DFT results

Formula, Case, Functional, Remark, Result
Zn at the coherent interface of Cu(111) with two sheets of h-BN, "one solute atom per 0.66 nm², matched at 1:1 surface cells, rotated by 0°, BN strained by 0.7% and 0.7%", r2SCAN+rVV10, "not checked against measurements; an idealized interface, with no sites tried inside the BN; includes a transfer of charge that parted faces wouldn't have", "surface segregation energy, substitutional solute in bulk Cu to the BN fracture surface, negative if bound 1.82 eV"
V at the Σ3 (112)[1-10] symmetric tilt grain boundary in fcc Cu, one solute atom per 0.63 nm², r2SCAN meta-GGA, not checked against measurements, "surface segregation energy from a substitutional site in bulk Cu, solute at its most stable site on either fracture surface (negative if bound) -0.07 eV"